At the rev-vdW-DF2 level, CH2CCCHCHC(ads) on Ir(211) shows a shortest bond from adsorbate C to surface Ir of 1.97 Å and a longest C-C bond length within the adsorbate of 1.52 Å.